Calculated properties

compound	symmetry	case	theory	remark	result
beta-gallium(III) oxide	-	zinc substituting for gallium (ZnGa), charge +1, spin 1, on the Ga site with 4 O at a mean 1.84 Å, about Cs symmetry, nucleus: Ga with 4 O at 1.82 to 1.87 Å, 3.23 Å from the atom with the most spin	r2SCAN on HSE06 geometries	-	e²qQ/h for ⁶⁹Ga -22.2 MHz; Voronoi spin population of the atom -0.005 electrons
InGaZnO4	P2/m	vacancy of Zn, Ga and Zn ordered in rows, charge -1, spin 1/2, about Cs symmetry, nucleus: Ga with 5 O at 1.85 to 2.18 Å, 4.46 Å from the atom with the most spin, mean of 2 alike	HSE06	this charge is never the stable one	e²qQ/h for ⁶⁹Ga 15.2 MHz; EFG asymmetry parameter η 0.22; Voronoi spin population of the atom 0.000 electrons
GaN (gallium(III) nitride)	-	nickel in an interstitial position (Ni_{i}), charge +1, spin 1/2, about Cs symmetry, nucleus: Ga with 4 N at 1.93 to 1.95 Å, 3.84 Å from the atom with the most spin	PBEsol on HSE06 geometries	-	e²qQ/h for ⁶⁹Ga 8.26 MHz; Voronoi spin population of the atom 0.001 electrons